Calculated properties

At the PET-OMAD-S (machine-learned potential) level, RbLiWO<sub>4</sub> (I-4, No. 82) (uniaxial strain ∥ [001]: -2.4%) shows a V/N of 18 Å3/atom.
At the DFT (PBEsol) level, ordered In<sub>0.75</sub>Ga<sub>0.25</sub>P<sub>0.75</sub>Sb<sub>0.25</sub> (Pmm2, No. 25) shows a V/N of 26 Å3/atom.
At the SevenNet-0 (machine-learned potential) level, MoCuFeAl (P4mm, No. 99) (remark: doubtful: it relaxed to a cell whose proportions differ from the given one's by over 8%) shows a V/N of 13 Å3/atom.
According to HISS, SnSi3 (Pmm2) has a V/N of 23 Å3/atom.